Simulation summary

clean Si(100)-p(2×2) with buckled dimers, surface Si atom (bonded to 2 Si, and to O of the adsorbate; 0.3 Å below the adsorbate-free surface's top heavy atom; one of 2 alike) beside reacted RuO4 (inserted into a surface Si-Si bond), adsorbed at a surface density of 0.85 × 10¹⁴ per cm² | HSE06 ΔSCF on r2SCAN+rVV10 geometries (remark: its lab check passed, but had no case like this; other products may be lower) | Si 2p3/2 binding energy (referenced to the vacuum level of the adsorbate-free surface, calibrated to one measured line): 105.23 eV | Si 2p3/2 core-level shift with respect to the substrate line: 0.94 eV